| Crystal | Space group | System | Functional | Hole conductivity effective mass (directional harmonic mean) [m0] | Total energy per atom referenced to zero strain [meV/atom] | Uniaxial normal stress (compression negative) [GPa] |
|---|---|---|---|---|---|---|
| monoclinic H₈NC₃Cl | No. 14 | -1.2% uniaxial deformation along [010] | r²SCAN+D3(BJ)-ATM | 3.062 | 0.027 | -0.175 |
| NaLiBeGeSe4 | I-4 | -0.5% uniaxial strain along [001] | revTPSS | 0.661 | 0.051 | -0.064 |